Computed values

When Re_Hf in monoclinic hafnium dioxide (M_tot = 1 μ_B at q = -2, M_tot = 0 μ_B at q = -3, metastable state at q = -2) is calculated with DD-r2SCAN (remark: one charge is never the lowest (negative U); such values missed their lab check), the vertical optical emission energy, conduction band to defect, charge -2 before capture is 0.29 eV and the Franck-Condon photoionization energy for electron release from charge -3 is 2.11 eV.
We ran r2SCAN+rVV10 on single Cr atom on freestanding pristine monolayer 1T-HfSe2 (at its adsorption site) and found that its atoms-in-molecules (AIM) charge on Cr is 0.89 e, its m_Hirshfeld(Cr) is 4.03 Bohr magnetons, its N↑ − N↓ is 4 Bohr magnetons, its d_min(Cr–Se) is 2.43 Å and its d_min(Cr–Hf) is 3.23 Å.
When an unsaturated bond on a Ge atom bonded to three O atoms, close to the interface of GeO2 on Ge(001) (3.7 Å into the amorphous GeO2 from interface 2, total charge 0, reaction: Ge-H + H2O → Ge-OH + H2) is calculated with HSE06 hybrid DFT (remark: one path at one site in one model; the products have a lower arrangement; not checked against measurements), the energy of the transition state relative to the final state is 1.65 eV and the reaction energy is 0.72 eV.
We ran LAK + Landauer transport on interstitial N atom at the asymmetric Σ75 interface joining (3 -4 0) and (2 -11 10) faces of fcc Cu grains, 52.2° misorientation (ML-potential energy ranking 3 of 90 (1 = lowest energy), solute loading 1.04 atoms per nm²) (remark: the same calculation in r2SCAN missed its lab check on pure metals' clean boundaries; may depend on the cell's size; may not be converged) and found that its additional specific resistance due to the solute is 0.1 fΩ m², its resistance-area product is 0.301 fΩ m², its mean electron reflection probability is 26.0 % and its area-normalized Landauer conductance is 0.8630 ×10¹⁵ S/m².